Computed values

La3RhPd [P2_1/c, monoclinic] / r2SCAN / incompressibility 48 GPa